DFT results

a single W adatom on Mo(110) with 0.25 ML Ga substituted into the top layer was studied in r2SCAN+rVV10 (remark: the added element's arrangement is assumed), where its distance to the closest Mo atom at the transition state for the easiest surface hop equals 2.25 angstrom, its height above the topmost atom of the clean surface at the saddle point of the lowest-barrier hop equals 1.54 angstrom, its q$_{Bader}$(TS), lowest-barrier hop equals -0.13 e and its abs(μ$_{spin}$) on the adatom (Hirshfeld, easiest-hop saddle) equals 0.27 μ_B.